DFT results

ZnInGaO4 (space group R3m), point defect Be_Zn, ordered cell, neutral defect density 1e20 cm⁻³ by HSE06 (partly with r²SCAN force constants) + T-matrix and Boltzmann transport (remark: the same calculation in r2SCAN missed its lab check; the real, disordered material conducts heat much less well) => lattice thermal conductivity at 300 K (along c) 16.7 W/(m K)
alpha-GaN, point defect Re_Ga, defect conc. 1E20/cm3, q = +2, 2 unpaired e⁻, excl. free-carrier scattering by HSE06 (partly with r²SCAN force constants) + T-matrix and Boltzmann transport (remark: the same calculation in r2SCAN missed its lab check on dopants that give free carriers; the defect's scattering is probably a little low; leaves out scattering by the defect's spin or reorientation; from a small supercell, whose images affect the defect strongly) => lattice thermal conductivity at 300 K (perpendicular to c) 93.4 W/(m K), lattice thermal conductivity at 300 K (along c) 86.0 W/(m K)
4H-SiC (space group P63mc), point defect W_C, 4H, W on the C(h) site, off-center (interstitial–vacancy-like), q = +3, 1 unpaired electron, 1×10²⁰ cm⁻³, no free-carrier scattering, direction-averaged by HSE06 (partly with r²SCAN force constants) + T-matrix and Boltzmann transport (remark: the same calculation in r2SCAN missed its lab check on dopants that give free carriers; the defect's scattering is probably a little low; leaves out scattering by the defect's spin or reorientation; from a small supercell, whose images affect the defect strongly) => lattice thermal conductivity at 300 K (with only the defect's force-constant change) 157 W/(m K)
cubic GaAs, point defect Cl_i, charge state +1, free-carrier scattering neglected, defect concentration 1 × 10²⁰ cm⁻³ by HSE06 (partly with r²SCAN force constants) + T-matrix and Boltzmann transport (remark: the same calculation in r2SCAN missed its lab check on dopants that give free carriers; the defect's scattering is probably a little low; from a small supercell, whose images affect the defect strongly; rough, as an atom is too loosely held to be harmonic) => lattice thermal conductivity at 300 K (free paths limited by boundaries to 20 nm) 5.61 W/(m K), lattice thermal conductivity at 300 K (free paths limited by boundaries to 100 nm) 10.6 W/(m K), lattice thermal conductivity at 300 K (free paths limited by boundaries to 1000 nm) 17.1 W/(m K)
bixbyite In2O3 (space group Ia-3), point defect Ir_In, S6-symmetric In site, q = +1, 1 unpaired electron(s), no free-carrier scattering, 1×10²⁰ cm⁻³ by r²SCAN + T-matrix and Boltzmann transport (remark: this method missed its lab check on dopants that give free carriers; leaves out scattering by the defect's spin or reorientation) => lattice thermal conductivity at 300 K (with only the defect's mass change) 12.5 W/(m K)
zincblende ZnTe, point defect Mg_Zn, charge state q = 0 by r²SCAN + T-matrix and Boltzmann transport (remark: this method missed its lab check; the change in the bonds probably reaches beyond the atoms calculated) => lattice thermal conductivity at 300 K (1e17 defects/cm³) 18.1 W/(m K), lattice thermal conductivity at 300 K (1e18 defects/cm³) 18.1 W/(m K), lattice thermal conductivity at 300 K (1e19 defects/cm³) 17.9 W/(m K), lattice thermal conductivity at 300 K (1e20 defects/cm³) 16.3 W/(m K), lattice thermal conductivity at 300 K (1e21 defects/cm³) 9.82 W/(m K)
zincblende InP, point defect Pt_i, charge state q = 0 by HSE06 (partly with r²SCAN force constants) + T-matrix and Boltzmann transport (remark: the same calculation in r2SCAN missed its lab check; from a small supercell, whose images affect the defect strongly; rough, as an atom is too loosely held to be harmonic) => lattice thermal conductivity at 300 K (1e17 defects/cm³) 69.8 W/(m K), lattice thermal conductivity at 300 K (1e18 defects/cm³) 59.3 W/(m K), lattice thermal conductivity at 300 K (1e19 defects/cm³) 35.1 W/(m K), lattice thermal conductivity at 300 K (1e20 defects/cm³) 13.1 W/(m K)
zincblende GaSb, point defect S_Sb, charge state +1, free-carrier scattering neglected, defect concentration 1 × 10²⁰ cm⁻³ by r²SCAN + T-matrix and Boltzmann transport (remark: this method missed its lab check on dopants that give free carriers) => lattice thermal conductivity at 300 K (with only the defect's mass change) 28.3 W/(m K)
α-BeO, point defect As_i, charge state +3, free-carrier scattering neglected, defect concentration 1 × 10²⁰ cm⁻³ by HSE06 (partly with r²SCAN force constants) + T-matrix and Boltzmann transport (remark: the same calculation in r2SCAN missed its lab check on dopants that give free carriers; the defect's scattering is probably a little low) => lattice thermal conductivity at 300 K (perpendicular to c) 97.0 W/(m K), lattice thermal conductivity at 300 K (along c) 98.0 W/(m K)
wurtzite InN (space group P63mc), Hf on In's site, charge +1, no free-carrier scattering, 1e20 defects/cm³, averaged over directions by PBEsol (partly with r²SCAN force constants) + T-matrix and Boltzmann transport (remark: the same calculation in r2SCAN missed its lab check on dopants that give free carriers; the host's gap nearly or wholly closes in this functional) => lattice thermal conductivity at 300 K (with only the defect's mass change) 80.4 W/(m K)
beta-Si3N4, point defect C_i, charge state -2, free-carrier scattering neglected, defect concentration 1 × 10²⁰ cm⁻³ by PBEsol (partly with r²SCAN force constants) + T-matrix and Boltzmann transport (remark: the same calculation in r2SCAN missed its lab check on dopants that give free carriers; the defect's scattering is probably a little low; this method makes the pure crystal's conductivity far too high) => lattice thermal conductivity at 300 K (perpendicular to c) 57.4 W/(m K), lattice thermal conductivity at 300 K (along c) 106 W/(m K)
diamond cubic Si, point defect Mn_Si, defect conc. 1E20/cm3, q = +1, 2 unpaired e⁻, excl. free-carrier scattering by HSE06 (partly with r²SCAN force constants) + T-matrix and Boltzmann transport (remark: the same calculation in r2SCAN missed its lab check on dopants that give free carriers; leaves out scattering by the defect's spin or reorientation; from a small supercell, whose images affect the defect strongly) => lattice thermal conductivity at 300 K (with only the defect's mass change) 133 W/(m K), lattice thermal conductivity at 300 K (with only the defect's force-constant change) 83.6 W/(m K)